Calculated properties

monoclinic hafnium oxide in P2$_{1}$/c, Bi on the Hf site, in its lowest form at each charge by r2SCAN meta-GGA (remark: not checked against measurements) => relaxation volume ΔV$_{rel}$ of the +1 charge state, Fermi energy at the valence band edge 2.9 Å3, relaxation volume at charge +1, Fermi level at the bottom of the conduction band 3.7 Å3, linear strain dependence of the formation energy under in-plane biaxial tension on (001), defect charge +1, Fermi level pinned at the valence band edge -28 meV/%, strain derivative of the defect formation energy under uniaxial tension along [100], charge state +1, Fermi level at the VBM 22 meV/%